Calculated properties

α-cristobalite SiO2(101) with 2.4 OSiMe3 and 2.4 OH per nm², band of the symmetric C-H stretch of CH3 bonded to Si (2 modes per cell) at the reacting site before the step O-H* + SiMe3(NMe2) → O-SiMe3* + HNMe2, 1.6 nm² cell | r2SCAN+rVV10 (remark: one of several forms of this termination) | mean bond distance of the stretching bonds 1.095 Å | Cartesian harmonic force constant k coupling the two atoms along their bond 30.0 eV/Å²